DFT results

According to r²SCAN, Sc substituting for La in Ba2LaFeO6 (Fm-3m) (1 in 4) has a M_tot per cell of 12 μB and a largest local spin magnetic moment μ_spin of 2.641 μB.

At the AM05 level, a neutral Ge monovacancy (V(Ge)) (4-fold site) in Ge4 Hf1 N8 Si1 (R3m) (28 atoms/cell) (remark: doubtful) shows a M_tot per cell of 0.313 μB and a largest local spin magnetic moment μ_spin of 0.136 μB.

At the GGA-PBEsol level, a Cu dopant on a Mg site (Cu(Mg)) in Mg2 N2 Sr1 (P4mm) (8.33% Cu doping) shows a M_tot per cell of 1 μB and a largest local spin magnetic moment μ_spin of 0.181 μB.

At the PBEsol+U level, Sn substituting for I (site 2 of 2) in a sheet of LiInI4O12 (1 in 8) shows a M_tot per cell of 1 μB and a largest local spin magnetic moment μ_spin of 0.760 μB.

At the GGA-PBEsol level, a Cu dopant on a Cd site (Cu(Cd)) (next to 4 Se) in ordered Cd0.8Hg0.2S0.6Se0.4 (Cm) (1 of 12 replaced) (remark: doubtful: the moment doesn't fit the electron count, so bands are partly filled on this k-mesh) shows a M_tot per cell of 0.560 μB and a largest local spin magnetic moment μ_spin of 0.139 μB.

At the HSE level, a neutral Al vacancy (site 6 of 6) in Al6PAs3Sb2 (P3m1) (48-atom cell) (remark: doubtful) shows a M_tot per cell of 0.500 μB and a largest local spin magnetic moment μ_spin of 0.093 μB.

According to r2SCAN+D3(BJ), a neutral Ga vacancy (3-fold site) in Ga2Al4N3P3 (Cm) (24-atom cell) (remark: doubtful: the moment doesn't fit the electron count, so bands are partly filled on this k-mesh) has a M_tot per cell of 1.569 μB and a largest local spin magnetic moment μ_spin of 0.322 μB.

According to TPSSh, a neutral Hg-on-S antisite defect (Hg(S)) (site 1 of 5) in ordered Cd0.2Hg0.6Zn0.2S (Cm) (30 atoms/cell) (remark: doubtful) has a M_tot per cell of 0.000 μB.